{"compound": "RhLaSi3", "space_group": "I4mm", "system": "shear strain of +3.6% between the [100] and [001] directions", "method": "r2SCAN", "remark": "without LO-TO splitting", "top optical phonon [cm-1]": 365}
{"compound": "CuLi3", "space_group": "Pm-3m", "method": "PBEsol", "remark": "without LO-TO splitting", "top optical phonon [cm-1]": 429}